When a C atom (in CH3Al; bonded to 3 H and Al) of the adsorbed product of the step AlMe2* → AlMe* + Me* (earlier: AlMe3 monomer dissociates at its bond to Me) on bare (111)-oriented rhodium surface (coverage 1.01 per nm²) is calculated with r2SCAN+rVV10 (remark: the product may have lower forms), the d_C-H is 1.09 Å, the d_C-Al is 1.95 Å and the perpendicular height above the outermost heavy atom of the adsorbate-free substrate is 3.9 Å.
When a C atom (bonded to 2 H, O and C) of intact adsorbed EtOH on fluorinated monoclinic HfO2(001) surface with 7.6 bridging F atoms per nm² (coverage 0.95 per nm²) is calculated with r2SCAN+rVV10 (remark: one of several forms of this termination; the surface is metastable, as it has a lower form), the d_C-H is 1.09 Å, the d_C-O is 1.45 Å, the C–C bond length is 1.51 Å and the perpendicular height above the outermost heavy atom of the adsorbate-free substrate is 1.8 Å.
We ran r²SCAN on the hydrogen–carbon complex (H_i–C_i) in cubic diamond (C) (charge 0, Cs symmetry) and found that its bond length r(C–H) in the defect centre is 1.011 Å and its net μ_spin is 1 Bohr magnetons.
When a C atom (bonded to 2 H and 2 C; one of 2 alike) of intact adsorbed BuSH on surface-hydroxylated m-ZrO2(-111) (4.5 OH_br/nm²) (coverage 0.75 per nm²) is calculated with r2SCAN+rVV10 (remark: at best metastable, as a reacted form is lower; a bond of the surface opens), the d_C-H is 1.10 Å, the minimum C–C bond length is 1.52 Å, the d_max(C–C) is 1.53 Å and the perpendicular height above the outermost heavy atom of the adsorbate-free substrate is 1.6 Å.
We ran r2SCAN+rVV10 on a C atom (in C4H10Ga; bonded to 3 H and C; one of 2 alike) of reacted GaEt3 (split into C4H10Ga (on Al) and C2H5 (on Al)) on bare (111)-oriented aluminum surface (coverage 0.91 per nm²) (remark: other products may be lower) and found that its d_C-H is 1.09 Å, its C–C bond length is 1.53 Å and its perpendicular height above the outermost heavy atom of the adsorbate-free substrate is 4.0 Å.
We ran r2SCAN+rVV10 on a C atom (bonded to H and 2 C, and to Si of the surface) of intact adsorbed Ru(EtCp)2 on clean NiSi(010) surface (indexed in Pnma with b as the shortest axis) (coverage 0.44 per nm²) (remark: the thin slab distorts; the surface is metastable, as it has a lower form; partly dissociated, with a bond stretched by over 18%) and found that its d_C-H is 1.09 Å, its minimum C–C bond length is 1.47 Å, its d_max(C–C) is 1.51 Å, its adsorbate–substrate bond distance d(C–Si) is 1.97 Å and its perpendicular height above the outermost heavy atom of the adsorbate-free substrate is 1.9 Å.
We ran r2SCAN+rVV10 on a C atom (bonded to 2 H and C, and to Pt of the surface; one of 2 alike) of intact adsorbed C2H4 on bare (111)-oriented platinum surface (coverage 0.94 per nm²) and found that its d_C-H is 1.09 Å, its C–C bond length is 1.49 Å, its adsorbate–substrate bond distance d(C–Pt) is 2.09 Å and its perpendicular height above the outermost heavy atom of the adsorbate-free substrate is 2.2 Å.
We ran r2SCAN+rVV10 on a C atom (in C4H10O3P; bonded to 3 H and C) of reacted BuPO3H2 (split into C4H10O3P (on Ti) and H (on Ti)) on clean TiN(100) slab (coverage 0.56 per nm²) (remark: other products may be lower) and found that its d_C-H is 1.09 Å, its C–C bond length is 1.52 Å and its perpendicular height above the outermost heavy atom of the adsorbate-free substrate is 6.1 Å.
When a C atom (in C5H13AlO; bonded to 3 H and C; one of 2 alike) of reacted AlMe2(OiPr) (turned into C5H14AlO2 (with OH from the slab, on Si)) on (100) surface of Si0.5Ge0.5 with each dimer capped by OH at silicon and H at germanium, the groups alternating sides along the row (coverage 0.82 per nm²) is calculated with r2SCAN+rVV10 (remark: one random arrangement of the alloy; other products may be lower), the d_C-H is 1.09 Å, the C–C bond length is 1.51 Å and the perpendicular height above the outermost heavy atom of the adsorbate-free substrate is 0.4 Å.
We ran r2SCAN+rVV10 on a C atom (in C7H6O; bonded to H, O and C, and to C of the surface) of reacted benzaldehyde (turned into C8H9O (with CH3 from the slab, on Si)) on amorphous SiO2 with 2.1 OSiMe3 and 2.1 OH per nm² (coverage 0.69 per nm²) (remark: one small patch, and a learned potential made the glass; the surface is metastable, as it has a lower form; other products may be lower) and found that its d_C-H is 1.10 Å, its d_C-O is 1.43 Å, its C–C bond length is 1.51 Å, its d(C_ads–C_surf) is 1.52 Å and its perpendicular height above the outermost heavy atom of the adsorbate-free substrate is 0.2 Å.
When a C atom (in C2H6ClSi; bonded to 3 H and Si; one of 2 alike) of reacted SiMe2Cl2 (split into C2H6ClSi (on Si and Ti) and Cl (on Ti)) on pristine (001) facet of C54-type TiSi2 (coverage 0.64 per nm²) is calculated with r2SCAN+rVV10 (remark: the thin slab distorts; the surface is metastable, as it has a lower form; other products may be lower), the d_C-H is 1.09 Å, the d_C-Si is 1.86 Å and the perpendicular height above the outermost heavy atom of the adsorbate-free substrate is 3.5 Å.
When the hydrogen–carbon complex (H_i–C_As) in CuAu-I ordered InGaAs2 [P-4m2] (In and Ga in alternate (001) planes (the real alloy is mostly random), charge 0, Cs symmetry) is calculated with PBEsol at r2SCAN's lattice (remark: the structure may be metastable in r2SCAN), the C–H bond length at the defect (64-site supercell, single k-point) is 1.119 Å.